RbTlI2 (space group P4/mmm)
functional: r2SCAN+rVV10
volume per atom: 45.1 Å3/atom